Calculated properties

compound	space group	case	theory	remark	calculated band gap Eg [eV]	observed
niobium pentoxide (Nb2O5)	Pnma	-	LC-ωPBE	-	9.81	Nb2O5 (phase not stated): band gap 3.4 eV (n-type)
ordered CsAl0.5Ga0.5S2	C2	-	DD-r2SCANH	-	5.46	-
C5N4	R3c	-	PBEsol+D3	-	6.06	-
C14H8ClNO2	P212121	at 4.5 GPa	DSH	-	3.44	-
C14H4Cl6N4	P-1	-	HSE06+D3(BJ)	-	3.30	-
ZrSe2O6	P-3m1	(0001) biaxial strain, ε = +1.5%	HSE06+D3	doubtful: it relaxed to a cell whose proportions differ from the given one's by over 8%	5.47	-
GaAuSr	Pnma	-	DFT-r2SCAN	-	0.00	-
Sc2Rh4TlAl	P4/mmm	-	rSCAN	-	0.00	-
MgRb2IBr3	Immm	-	rSCAN	-	3.99	-
YNa2SbO4	P2/m	-	optB88-vdW	-	1.46	-
Hf2Pd3Au4	C2/m	+0.8% uniaxial strain along [010]	GAM	-	0.00	-
Ga3Co4Ge	R3	-	DFT-PBEsol	-	0.00	-
silver gallium sulfide (AgGaS2)	R-3m	-	DFT-r2SCAN	-	0.30	AgGaS2 (chalcopyrite, I-42d): band gap 2.55 eV
Ta4Ti	Fmmm	-	DFT-PBEsol	-	0.00	-
MgSrSCl2	P2/m	-	SOGGA11-X	-	6.03	-
nickel perrhenate (NiRe2O8)	P-3	parallel magnetic moments	HSE12s	-	5.02	-
Al4S4BrClI2	P1	-	vdW-DF2	-	1.81	-
high-temperature trivanadium pentoxide	-	pressurized to 5 GPa	GAM	-	0.00	V3O5 (monoclinic, low-temperature, P2/c) at ambient pressure: optical gap 0.62 eV (below the 430 K transition, optical data)
Sn2Ti5ZrO	Cm	-	DFT-HSE06	-	0.00	-
Al6N5As	R3	(0001) biaxial strain, ε = +1%	DD-RSH-CAM	-	3.37	-
PtCoSn	C2/m	-	DFT-PBEsol	-	0.00	-
Mn6LuSe8	Fm-3m	uniaxial strain ∥ [111]: +2%	PBEsol+DMFT	not the ground state	0.00	-
RhBaRbF6	F-43m	-	QSGW	-	7.76	-
C10H4Br2N4S4	P2_1/c	-	HISS	-	1.91	-